Simulation summary

formula, space group, functional, remark, E_f [eV per atom]
BaCaZr2O6, Amm2, PBEsol, -, -3.3
L12 ScPd3, Pm-3m, SevenNet-0 (machine-learned potential), -, -0.9
zincblende SiGe, -, PBE, -, 0.0
LaLuSe3, C2/m, r²SCAN, -, -2.1
Hf3Si3N8, Pm, MACE-MPA-0+D3(BJ) (machine-learned potential), -, -1.3
TiVO4, Cm, revTPSS, doubtful: it includes the strain energy of another functional's geometry, -2.7
Sr4As2O, I4/mmm, LAK, doubtful: it includes the strain energy of another functional's geometry, -1.8
In2GaAlO6, Cm, RPBE, doubtful: it includes the strain energy of another functional's geometry, -1.7